Calculated properties

| formula | space group | case | functional | remark | result |
|---|---|---|---|---|---|
| MoTa7 | I4/mmm, #139 | +1.5% biaxial strain in the (001) plane, other dimensions held | DFT-PBEsol | - | electronic DOS in a window of about ±0.2 eV centered on the Fermi energy 1.216 states/eV per atom; E(ε) − E(0) 11.08 meV per atom; mean in-plane stress σ∥ (positive = tensile) 6.606 GPa |
| ZnHgAs2P2 | P1 | C2 order with 67% unlike pairs | DFT-r2SCAN | - | computed band gap 0.2 eV |
| SrO2 | Pnma | +1.5% biaxial strain in the (010) plane | DFT-PBEsol | - | E(ε) − E(0) 2.814 meV per atom; mean in-plane stress σ∥ (positive = tensile) 1.839 GPa |
| VNbCo6 | P-6m2 | - | WC | - | electronic DOS in a window of about ±0.2 eV centered on the Fermi energy 0.906 states/eV per atom |
| Al2TaC2 | C2/m | Immm order | PET-OMAD-S (machine-learned potential) | - | ΔE vs. C2/c order 27.64 meV per atom |
| pyrite-type GeN2 | Pa-3, #205 | -2% uniaxial strain along [111] | DFT (LDA) | doubtful | hole conductivity effective mass (directional harmonic mean) 0.486 m₀ |
| Co3PdGeSi3 | R3, #146 | at 20 GPa | DFT-HSE06 | - | computed band gap 0.0 eV |
| tricopper nitride | Pm-3m, #221 | - | PET-OMat-S (machine-learned potential) | - | modulus of rigidity (Hill average) 38.56 GPa; isotropic Young's modulus in the Voigt–Reuss–Hill (VRH) scheme 104.7 GPa; elastic tensor component C11 257.5 GPa; elastic tensor component C12 55.17 GPa; elastic tensor component C44 17.50 GPa; polycrystalline Poisson's ratio ν (Hill average) 0.358 |